TiNb5(10-13) [No. 164] | r²SCAN+rVV10 | E_surf: 2.54 J m-2
ZrNb7(01-12) [No. 166] | r²SCAN | E_surf: 2.06 J m-2
MgTi(PO4)2(11-2) [No. 12] | r²SCAN | E_surf: 0.63 J m-2
Sc2S3 [Fddd], (010) surface | r²SCAN | E_surf: 0.55 J m-2
Zr2TiO6(100) [No. 14] | r²SCAN | E_surf: 1.27 J m-2
LiBaH3 [Pm-3m], (210) surface | r²SCAN | E_surf: 0.70 J m-2
Ra2CaWO6(111) [No. 225] | r²SCAN+U | E_surf: 1.14 J m-2
ErNiZnSi2(114) [No. 119], no spin | r²SCAN | E_surf: 1.59 J m-2